Q: What does DFT (PBEsol) give for trigonal Fe3Co2Ni [P-3m1]?
A: The density of states within about 0.2 eV of the Fermi energy is 1.232 states/eV per atom, the spin polarisation of the electronic states near the Fermi level is -75.58 % and the largest single-site spin moment (m_max) is 2.783 μ_B.

Q: What does rev-vdW-DF2 give for monoclinic PtPdSi2 [P2_1/m]?
A: The density of states within about 0.2 eV of the Fermi energy is 0.248 states/eV per atom.

Task: estimate the r2SCAN meta-GGA result for the monoclinic AgCu2Al3 (110) surface [P2/m] (9.5 Å slab).
Answer: density of states within about 0.2 eV of the Fermi energy 0.228 states/eV per atom

Q: What does DFT (PBE) give for the (010) surface of orthorhombic PtSi [Pnma] (7.3 Å film)?
A: The density of states within about 0.2 eV of the Fermi energy is 0.385 states/eV per atom.

Task: estimate the LDA (VWN) result for a (001) film of Ag2CuAl2 (about 9 Å thick ({110} on the underlying tetragonal axes), with Au for the outermost Ag).
Answer: density of states within about 0.2 eV of the Fermi energy 0.324 states/eV per atom

Q: What does RPBE give for the face-centered cubic Pd (111) surface (20.1 Å slab)?
A: The density of states within about 0.2 eV of the Fermi energy is 2.150 states/eV per atom.

Q: What does DFT (PBEsol) give for the hexagonal LaCu2 (10-11) surface [P6/mmm] (13.2 Å slab)?
A: The density of states within about 0.2 eV of the Fermi energy is 0.756 states/eV per atom.

Task: estimate the DFT (PBEsol) result for the (11-20) surface of GeSb2Se4 [R-3m] (9.6 Å film) (remark: doubtful: the cell's symmetry or starting geometry may have kept it from a lower structure).
Answer: density of states within about 0.2 eV of the Fermi energy 0.300 states/eV per atom

Task: estimate the DFT (PBEsol) result for anti-CdI2-type Ti2O.
Answer: density of states within about 0.2 eV of the Fermi energy 0.363 states/eV per atom

Task: estimate the DFT (PBE) result for the FeB-type TiSi (010) surface (9.1 Å slab).
Answer: density of states within about 0.2 eV of the Fermi energy 0.585 states/eV per atom

Task: estimate the DFT (PBEsol) result for the monoclinic Nb2WMo2 (100) surface [C2/m] (13.0 Å slab).
Answer: density of states within about 0.2 eV of the Fermi energy 0.662 states/eV per atom

Task: estimate the DFT (PBE) result for the (100) surface of NbSiAs [P4/nmm] (8.7 Å film).
Answer: density of states within about 0.2 eV of the Fermi energy 0.477 states/eV per atom

Q: What does DFT (PBE) give for a thin film exposing the (100) face of InBi (around 7 Å in thickness)?
A: The density of states within about 0.2 eV of the Fermi energy is 0.603 states/eV per atom.

Task: estimate the DFT (PBEsol) result for the cubic ThTl3 (111) surface [Pm-3m] (8.2 Å slab).
Answer: density of states within about 0.2 eV of the Fermi energy 0.897 states/eV per atom

Task: estimate the LDA (VWN) result for the hexagonal ZrN (10-10) surface [P6_3/mmc] (10.9 Å slab).
Answer: density of states within about 0.2 eV of the Fermi energy 0.392 states/eV per atom

Q: What does DFT (PBE) give for the cubic MoRu (110) surface [Pm-3m] (13.2 Å slab) (remark: doubtful: the cells may differ in a second way, such as a distortion that only some of them made, so their differences needn't come from the stated change)?
A: The density of states within about 0.2 eV of the Fermi energy is 1.256 states/eV per atom.